InGaZnO<sub>4</sub> (amorphous, low density, 4.75 g/cm³), In atom (with a share of the trapped electrons; neighbours O at 2.15, 2.15 and 2.22 Å; nearest metal Zn at 2.67 Å; 3.53 Å from the defect) at interstitial H (charge -1; as a hydroxyl; nearest metals Zn at 2.4 Å, In at 2.5 Å, Zn at 2.5 Å, Zn at 2.9 Å and Ga at 3.1 Å) | r2SCAN (remark: a learned potential made the glass; metals trap two of the electrons, and in HSE06 such forms are almost never as stable as charge +1) | gain of s electrons in the atom's sphere (relative to the same atom without the defect): 0.23